| Crystal | Symmetry | System | Method | Remark | Surface energy γ [J/m²] | lab value |
|---|---|---|---|---|---|---|
| Ga2InAs3 | No. 44 | (100) slab, 8.1 Å thick layer | SevenNet-l3i5 (machine-learned potential) | - | 0.49 | - |
| NiScSi | No. 62 | (010) slab, 8.0 Å thick layer | DFT (PBE) | - | 1.83 | - |
| Y2Sc3N5 | I4/mmm | (110) surface, 7.0 Å film | PET-OMat-S (machine-learned potential) | - | 0.97 | - |
| IrPd2NiGe2 | P-4m2 | (001) surface, 6.4 Å film | DFT (PBEsol) | doubtful: it includes the strain energy of another functional's geometry | 1.40 | - |
| Mg3ZnO4 | R-3m | (11-20) surface, 7.5 Å film | DFT (PBEsol) | - | 2.13 | - |
| monoclinic ZrO2 | No. 14 | (001) slab, 7.8 Å thick layer | DFT (PBEsol) | - | 1.45 | ZrO2 (monoclinic, P21/c): mean surface energy 3.4 J/m² (surface enthalpy, anhydrous surface, averaged over facets, calorimetry on nanoparticles) |
| InAu | No. 123 | (110) slab, 13.4 Å thick layer | DFT (PBE) | - | 0.31 | - |
| SnFe3 | No. 194 | (0001) slab, 4.3 Å thick layer | SevenNet-0 (machine-learned potential) | - | 1.32 | - |
| HfCu2P2 | No. 164 | (0001) slab, 6.1 Å thick layer | DFT (LDA) | doubtful: it includes the strain energy of another functional's geometry | 0.85 | - |
| TiZrGe2 | No. 187 | (11-20) slab, 7.9 Å thick layer | DFT (PBE) | - | 1.76 | - |
| corundum-type Ti2O3 | - | (0001) slab, 4.7 Å thick layer | DFT (r2SCAN) | doubtful: it includes the strain energy of another functional's geometry | 1.31 | - |
| Cd3MgO4 | No. 38 | (010) slab, 8.6 Å thick layer | PET-MAD-S 1.6 (machine-learned potential) | - | 0.94 | - |
| Sn2Ni3Sb2 | No. 12 | (001) slab, 15.3 Å thick layer | DFT (PBEsol) | - | 0.87 | - |
| FeB-type TiSi | - | (100) slab, 9.8 Å thick layer | DFT (r2SCAN) | - | 2.47 | - |
| ZrTiO4 | I-4m2 | (100) surface, 5.9 Å film | rigid-ion Morse (force field) | - | 1.74 | - |
| Pd6GeSi2 | No. 189 | (10-10) slab, 22.7 Å thick layer | DFT (r2SCAN) | - | 1.49 | - |